With DD-PBE0 on HSE06 geometries, we obtain for the O–O complex (O_i–O_i) in alpha-aluminum(III) oxide (charge +1, spin 1/2, about C1 symmetry, nucleus: O with 1 O at 1.39 Å and 2 Al at 1.80 to 1.83 Å, part of the defect, 2.14 Å from the atom with the most spin) an isotropic ¹⁷O hyperfine coupling a of -0.95 MHz, an axial ¹⁷O hyperfine coupling b (A∥ = a + 2b) of -8.80 MHz, a quadrupole coupling eQVzz/h of ¹⁷O of -17.1 MHz and a net spin on the atom (in its Voronoi cell) of 0.048 electrons.
Calculations on interstitial N (N_i) in monoclinic zirconium(IV) oxide in #14 (charge 0, spin 1/2, about C1 symmetry, nucleus: O with 4 Zr at 2.17 to 2.29 Å, 2.77 Å from the atom with the most spin) with hybrid DFT (HSE06) (remark: this charge is never the stable one) yield an isotropic ¹⁷O hyperfine coupling a of -14.1 MHz, an axial ¹⁷O hyperfine coupling b (A∥ = a + 2b) of -4.74 MHz, a quadrupole coupling eQVzz/h of ¹⁷O of -0.80 MHz, a field-gradient asymmetry η of 0.41, a net spin on the atom (in its Voronoi cell) of 0.029 electrons and a net s spin on the atom (in its PAW sphere) of 0.002 electrons.
With r²SCAN on HSE06 geometries, we obtain for an Y vacancy (V_Y) in bixbyite yttrium sesquioxide (charge +1, spin 1, on the Y site with 6 O at a mean 2.28 Å, about C1 symmetry, nucleus: O with 3 Y at 2.28 to 2.40 Å, with the most spin) (remark: the state is in doubt; in a test radical the isotropic part was over 25% off the all-electron value) an isotropic ¹⁷O hyperfine coupling a of -42.4 MHz and an axial ¹⁷O hyperfine coupling b (A∥ = a + 2b) of -56.1 MHz.
Calculations on Fe substituting for Hf (Fe_Hf) in HfZrO4 (hafnium zirconate) in #7 (polar orthorhombic phase, Hf and Zr in alternate (001) planes, charge 0, spin 3, about C1 symmetry, nucleus: O with 1 Hf at 2.04 Å, 1 Fe at 2.07 Å and 1 Zr at 2.15 Å, 2.07 Å from the atom with the most spin) with DD-PBE0 on HSE06 geometries (remark: a lower, rearranged state exists) yield an isotropic ¹⁷O hyperfine coupling a of -10.8 MHz, an axial ¹⁷O hyperfine coupling b (A∥ = a + 2b) of -2.46 MHz, a quadrupole coupling eQVzz/h of ¹⁷O of -1.47 MHz and a net spin on the atom (in its Voronoi cell) of 0.180 electrons.
Calculations on an O vacancy (V_O) in quartz (silicon(IV) oxide) in #154 (charge +1, spin 1/2, about C1 symmetry, nucleus: O with 2 Si at 1.61 to 1.62 Å, 1.62 Å from the atom with the most spin, the 2nd highest in isotropic coupling's size of 3 such) with DD-PBE0 on HSE06 geometries (remark: this charge is never the stable one) yield an isotropic ¹⁷O hyperfine coupling a of -87.3 MHz, an axial ¹⁷O hyperfine coupling b (A∥ = a + 2b) of -6.95 MHz, a quadrupole coupling eQVzz/h of ¹⁷O of -5.69 MHz and a net spin on the atom (in its Voronoi cell) of 0.050 electrons.
Calculations on interstitial O (O_i) in rutile tin(IV) oxide in #136 (charge +1, spin 1/2, about C1 symmetry, nucleus: O with 3 Sn at 2.05 to 2.11 Å, 2.63 Å from the atom with the most spin) with DD-PBE0 on HSE06 geometries yield an isotropic ¹⁷O hyperfine coupling a of -4.82 MHz, an axial ¹⁷O hyperfine coupling b (A∥ = a + 2b) of -2.68 MHz, a quadrupole coupling eQVzz/h of ¹⁷O of 6.73 MHz and a net spin on the atom (in its Voronoi cell) of 0.014 electrons.
With r²SCAN on HSE06 geometries, we obtain for a Ga vacancy (V_Ga) in beta-gallium sesquioxide in #12 (charge -1, spin 1, on the Ga site with 4 O at a mean 1.84 Å, about C2h symmetry, nucleus: O with 4 Ga at 1.88 to 2.10 Å, 2.74 Å from the atom with the most spin, mean of 4 alike) (remark: in a test radical the isotropic part was over 25% off the all-electron value) an isotropic ¹⁷O hyperfine coupling a of -2.70 MHz and an axial ¹⁷O hyperfine coupling b (A∥ = a + 2b) of -2.95 MHz.
With hybrid DFT (HSE06), we obtain for the Al–F complex (Al_Ga–F_i) in InGaZnO4 (indium gallium zinc oxide) in #10 (Ga and Zn ordered in rows, charge +2, spin 3/2, about C1 symmetry, nucleus: O with 1 Ga at 1.84 Å and 1 Al at 1.96 Å, 3.74 Å from the atom with the most spin) an isotropic ¹⁷O hyperfine coupling a of -16.8 MHz, an axial ¹⁷O hyperfine coupling b (A∥ = a + 2b) of -34.4 MHz, a quadrupole coupling eQVzz/h of ¹⁷O of -10.4 MHz, a field-gradient asymmetry η of 0.38, a net spin on the atom (in its Voronoi cell) of 0.656 electrons and a net s spin on the atom (in its PAW sphere) of 0.011 electrons.
Calculations on As substituting for Hf (As_Hf) in monoclinic hafnium(IV) oxide (charge -2, spin 1/2, about C1 symmetry, nucleus: O with 3 Hf at 2.04 to 2.14 Å, 2.86 Å from the atom with the most spin) with r²SCAN on HSE06 geometries (remark: this charge is never the stable one; in a test radical the isotropic part was over 25% off the all-electron value) yield an isotropic ¹⁷O hyperfine coupling a of -13.9 MHz and an axial ¹⁷O hyperfine coupling b (A∥ = a + 2b) of -1.41 MHz.
Calculations on an oxygen–titanium divacancy (V_O–V_Ti) in anatase (titanium(IV) oxide) (charge -1, spin 1/2, about Cs symmetry, nucleus: O with 2 Ti at 1.98 Å, with the most spin) with r²SCAN on HSE06 geometries (remark: this charge is never the stable one; in a test radical the isotropic part was over 25% off the all-electron value) yield an isotropic ¹⁷O hyperfine coupling a of -95.6 MHz and an axial ¹⁷O hyperfine coupling b (A∥ = a + 2b) of -124 MHz.
With DD-PBE0 on HSE06 geometries, we obtain for Al substituting for Si (Al_Si) in zircon-type hafnium(IV) silicate (charge +1, spin 1, about C2 symmetry, nucleus: O with 1 Si at 1.63 Å and 2 Hf at 2.11 to 2.32 Å, 2.79 Å from the atom with the most spin, mean of 2 alike) (remark: a lower, rearranged state exists) an isotropic ¹⁷O hyperfine coupling a of -2.62 MHz, an axial ¹⁷O hyperfine coupling b (A∥ = a + 2b) of -2.97 MHz, a quadrupole coupling eQVzz/h of ¹⁷O of 2.98 MHz and a net spin on the atom (in its Voronoi cell) of 0.031 electrons.
With hybrid DFT (HSE06), we obtain for the N–O complex (N_C–O_C) in 4H-carborundum in #186 (4H polytype, charge 0, spin 1/2, on the hexagonal site of C and the quasi-cubic site of C, about Cs symmetry, nucleus: O with 2 Si at 1.66 Å, part of the defect, 2.4 Å from the atom with the most spin) (remark: this charge is never the stable one) an isotropic ¹⁷O hyperfine coupling a of -59.6 MHz, an axial ¹⁷O hyperfine coupling b (A∥ = a + 2b) of -12.0 MHz, a quadrupole coupling eQVzz/h of ¹⁷O of -5.50 MHz, a field-gradient asymmetry η of 0.31, a net spin on the atom (in its Voronoi cell) of 0.086 electrons and a net s spin on the atom (in its PAW sphere) of 0.007 electrons.
Calculations on F on O's site next to interstitial F in bixbyite In2O3 in Ia-3 (charge +1, spin 1/2, about C1 symmetry, nucleus: O with 4 In at 2.21 to 2.26 Å and 1 O at 2.46 Å, 2.46 Å from the atom with the most spin) with DD-PBE0 on HSE06 geometries yield an isotropic ¹⁷O hyperfine coupling a of -28.3 MHz, an axial ¹⁷O hyperfine coupling b (A∥ = a + 2b) of -60.7 MHz, a quadrupole coupling eQVzz/h of ¹⁷O of -7.22 MHz and a net spin on the atom (in its Voronoi cell) of 0.372 electrons.
Calculations on the vacancy–H complex (V_Zn–H_i) in wurtzite zinc monoxide in #186 (charge +1, spin 1, about Cs symmetry, nucleus: O with 3 Zn at 1.93 Å and 1 H at 2.20 Å, 3.34 Å from the atom with the most spin) with r²SCAN on HSE06 geometries (remark: in a test radical the isotropic part was over 25% off the all-electron value) yield an isotropic ¹⁷O hyperfine coupling a of -7.64 MHz and an axial ¹⁷O hyperfine coupling b (A∥ = a + 2b) of -5.56 MHz.